DFT results

TiPtSe4 (space group P2/m, no. 10) was studied in DFT-HSE06, where its theoretical single-layer band gap equals 0.58 eV.